Computed values

Q: What does DFT (r2SCAN) give for KTlS in P21/m?
A: The harmonic mean of the directional hole effective masses is 0.972 m_0.

Q: What does DFT (r2SCAN) give for Pt_Zn (site 2 of 2) in monoclinic ZnAs2 (1/8 substitution)?
A: The a-axis lattice constant is 9.101 angstrom, the b-axis length is 7.726 angstrom, the lattice constant c is 8.109 angstrom, the average of the 4 shortest interatomic distances from the doping site is 2.431 angstrom and the ΔV_atom/V_atom is -0.462 %.

Task: estimate the r2SCAN+rVV10 result for Rh_Ni (14-fold site) in Ti3Ni4 in R-3 (1/16 substitution).
Answer: electronic DOS in a window of about ±0.4 eV centered on the Fermi energy 0.740 states/eV per atom

Q: What does hybrid DFT (HSE06) give for neutral v_Ir in VIrO5 in C2/c (relative to the pure elements, supercell of 28 atoms) (remark: doubtful: it includes the strain energy of another functional's geometry)?
A: The E_form is 6.76 eV.

Q: What does hybrid DFT (HSE06) give for a slab cut parallel to the (010) plane of Ti5In (~12 Å thick)?
A: The E_vac − EF is 3.94 eV.

Q: What does DFT (r2SCAN) give for a (010) slab of La6PSb5 in C2/m (film 13.5 angstroms in thickness)?
A: The average nearest-neighbor distance ⟨dNN⟩ is 3.129 angstrom, the slab thickness d between the centres of the outermost atoms is 11.57 angstrom and the minimum atomic pair distance r_min is 2.926 angstrom.

Task: estimate the DFT (LDA) result for Na2PbMnCl6 in R3.
Answer: largest local magnetic moment (spin contribution) 4.763 Bohr magnetons

Q: What does hybrid DFT (HSE06) give for Rb2LiCrBr6 in P-3m1?
A: The theoretical max. energy gap near EF is 3.043 eV, the theoretical ε(lowest unoccupied) − ε(highest occupied) is 3.043 eV and the largest local magnetic moment (spin contribution) is 3.031 Bohr magnetons.

Task: estimate the DFT (LDA) result for Cl substituting for Se in PbSe2 in I4/mcm (1 in 16) (remark: doubtful: it includes the strain energy of another functional's geometry).
Answer: ΔE_sub -0.70 eV

Task: estimate the HISS result for a (100) slab of Ir3Rh in I4/mmm (film 5.7 angstroms in thickness) (remark: doubtful: it includes the strain energy of another functional's geometry).
Answer: surface energy γ 3.50 J m-2

Q: What does r2SCAN+rVV10+SOC give for an ultrathin sheet of 14H-PbI2 (layer count 2)?
A: The conduction band minimum below the vacuum level is 4.38 eV.

Task: estimate the DFT (r2SCAN) result for the (101) surface of Pt2Pd3Cu in P4/mmm (10.7 Å film).
Answer: average nearest-neighbor distance ⟨dNN⟩ 2.617 angstrom, slab thickness d between the centres of the outermost atoms 9.677 angstrom and minimum atomic pair distance r_min 2.548 angstrom

Q: What does hybrid DFT (HSE06) give for the (001) surface of Hf2TaGe6 in C222 (20.7 Å film) (remark: doubtful: it includes the strain energy of another functional's geometry)?
A: The surface energy γ is 1.77 J m-2.

Q: What does MACE-MPA-0 (machine-learned potential) give for neutral C_i in ScHf3Zn8 in P3m1 (relative to the pure elements, supercell of 36 atoms)?
A: The E_form is 0.94 eV.

Task: estimate the DFT (r2SCAN) result for neutral Si_Au in Ba2AuSi in R3m (simulation box of 28 atoms).
Answer: electronic DOS in a window of about ±0.4 eV centered on the Fermi energy 0.596 states/eV per atom

Q: What does DFT (LDA) give for Sb substituting for Se in Cd2Zn2S3Se in P2 (1 in 4) (remark: doubtful: the moment doesn't fit the electron count, so bands are partly filled on this k-mesh)?
A: The total spin moment per cell is 0.633 Bohr magnetons and the largest local magnetic moment (spin contribution) is 0.299 Bohr magnetons.